Task: estimate the r2SCAN result for orthorhombic LaNiIn2 (space group #63).
Answer: mean atoms-in-molecules (AIM) basin volume for La 23.8 Å3, mean atoms-in-molecules (AIM) basin volume for Ni 18.0 Å3 and mean atoms-in-molecules (AIM) basin volume for In 24.5 Å3

Q: What does r2SCAN+rVV10 give for orthorhombic Sr2SeBr2F (space group #72)?
A: The mean atoms-in-molecules (AIM) basin volume for Sr is 18.1 Å3, the mean atoms-in-molecules (AIM) basin volume for Se is 36.0 Å3, the mean atoms-in-molecules (AIM) basin volume for Br is 36.4 Å3 and the mean atoms-in-molecules (AIM) basin volume for F is 14.3 Å3.